With DD-RSH-CAM, we obtain for Ta on Zr's site in ZrSiO4 (I41/amd) a r_min(Ta–O), charge state q = +1 of 2.05 Å, a Ta displacement from the ideal lattice site, charge state +1 of 0.00 Å, a r_min(Ta–O), charge state q = 0 of 2.14 Å, a Ta displacement from the ideal lattice site, charge state 0 of 0.00 Å, a r_min(Ta–O), charge state q = -1 of 2.13 Å and a Ta displacement from the ideal lattice site, charge state -1 of 0.19 Å.